Simulation summary

| compound | symmetry | theory | calculated bandgap [eV] |
|---|---|---|---|
| post-perovskite CaPtO₃ | - | r2SCAN | 1.57 |
| Hg4ZnS4Te | Imm2 | r2SCANh | 0.19 |